Calculated properties

- wolframite-type MgMoO4 in P2/c, (001) surface, ending in O over O, from the bulk band edges: DFT-HSE06 ionisation energy 9.1 eV